An O atom (bonded to 3 In; 2.97 Å from the defect) at an O vacancy holding two H (charge 0; as two H on metals; the missing O was bonded to 3 In and 1 Zn; nearest metals In at 2.0 Å, In at 2.5 Å, Zn at 2.5 Å, In at 2.7 Å and In at 2.8 Å) in amorphous In-Ga-Zn oxide (In:Ga:Zn = 5:1:3) was studied in r2SCAN (remark: such values missed their lab check; a learned potential made the glass; includes a lasting rearrangement of the glass), where its ¹⁷O quadrupolar coupling constant C_Q equals 4.61 MHz and its EFG tensor asymmetry equals 0.41.
Within ωB97X-D3(BJ), gaseous SbHF (name: fluorohydridoantimony) is found to have a harmonic wavenumber of normal mode 1 of 3 in order of increasing frequency of 617 cm⁻¹, a harmonic wavenumber of normal mode 2 of 3 in order of increasing frequency of 680 cm⁻¹ and a harmonic wavenumber of normal mode 3 of 3 in order of increasing frequency of 1983 cm⁻¹.